DFT results

Q: What does HSE06 give for Y4RuZn3 [P4/mmm]?
A: The volume is 22.2 Å³ per atom.

Task: estimate the PBEsol result for the zirconium aluminum gallium carbide Zr6Al2GaC3 [C2/m, No. 12] (under biaxial strain of -2% in the (001) plane).
Answer: volume 16.3 Å³ per atom

Task: estimate the r2SCAN result for NaMgBN2 [I-4m2].
Answer: volume 14.7 Å³ per atom

Task: estimate the r²SCAN+SOC result for Pt2Pd3Li [P4/mmm].
Answer: volume 14.4 Å³ per atom